First-principles data

Formula  System  Functional  Remark  Result
the aqueous cleavage of the Si-N bond of Si(NH2)(OH)2-N(SiH3)2 (a cluster model of silicon nitride) by HF with H3O⁺  3 further explicit waters, etchant at 1 mol/L, its parts already together, associative path  PBE0-D3(BJ)/SMD//B3LYP-D4  this method missed its lab check  Gibbs free energy of the product complex relative to the separated reactants at 25 °C -75.2 kJ mol⁻¹
gas-phase dissociation SiCl3(NMe2)⁺ → SiCl3 + NMe2⁺  -  ωB97M-V//ωB97X-D3(BJ)  not checked against measurements; a ground state's spin is unsure; the ion is taken intact, though it has a lower isomer  dissociation energy D_0 4.47 eV
amorphous form of InGaZnO4  O atom (bonded to 1 In, 1 Ga and 2 Zn; 3.27 Å from the defect) at an O vacancy holding one H (charge -1; as H on metal; the missing O was bonded to 1 In, 1 Ga and 2 Zn; nearest metals Zn at 1.9 Å, Zn at 2.1 Å, In at 2.7 Å, Ga at 2.7 Å and Zn at 3.1 Å)  r2SCAN meta-GGA  not checked against measurements; a learned potential made the glass; metals trap two of the electrons, and in HSE06 such forms are almost never as stable as charge +1; without the cell's charged background, about 0.2 eV higher per unit of positive charge; with the core hole its sign may differ  initial-state O 1s core-level shift (CLS) from the mean O binding energy in the defect-free film 0.30 eV; O 1s binding energy shift without final-state effects, relative to the same atom in the absence of the defect -0.36 eV
cluster of 6 Al atoms on the bare GaN(10-10) surface  unreacted with the surface  GGA-PBEsol  the same calculation in r2SCAN+rVV10 missed its lab check; a larger cell may hold a lower, longer shape; the flat form isn't level  energy of the heaped or upright form less the flat-lying form 0.85 eV
Zr-alloyed SrTiO3 perovskite with 1 Zr on the Ti sublattice per 4 formula units  (111) film clamped to the lattice of SrRuO3, space group P1, pseudocubic axes a ≤ b ≤ c, single domain at 0 K and fixed strain  GGA-PBEsol  the same calculation in r2SCAN+rVV10 missed its lab check; functionals disagree over twofold along one direction; for one orientation of the dopants; the cell is polar, so this may be a frozen ferroelectric's response; omits the quantum motion that keeps real SrTiO3 non-polar  isotropic average of the static dielectric tensor 120; static dielectric constant ε_s normal to the film plane 128; a-axis static dielectric constant 158; zero-frequency dielectric constant for E ∥ b 148; static k value in the c direction 52.6
hydroxylated m-ZrO2(-111) slab carrying 4.5 bridging OH per nm²  reaction O-H* + HfCpCl3 → O-Hf(C5H5)Cl2* + HCl (HfCpCl3 = trichloro(cyclopentadienyl)hafnium), 1.33 nm² cell, gas at 10 Pa  transition-state theory on rev-vdW-DF2//r²SCAN+rVV10  this method missed its lab check on sticking probabilities; a higher saddle may lie on the way; an unconfirmed saddle; an upper limit; includes a rearrangement of the surface; with estimated vibrations  lg(r_net / s⁻¹) per site, competing pathways excluded, T = 150 °C -4.3; lg(r_net / s⁻¹) per site, competing pathways excluded, T = 250 °C -1.1; lg(r_net / s⁻¹) per site, competing pathways excluded, T = 350 °C 1.0; lg(r_net / s⁻¹) per site, competing pathways excluded, T = 450 °C 2.6
the reaction CH3CC* → CH2CC* + H* on Al-terminated Al3Ti(110)  -  RPBE//rev-vdW-DF2  not checked against measurements  reaction energy with each species adsorbed separately 0.38 eV
CH3C(CH)NC* → CH3CCH* + CN* on Co/Si-terminated CoSi(100)  -  rev-vdW-DF2  this method missed its lab check  activation energy (E_a) relative to the adsorbed reactant state 0.98 eV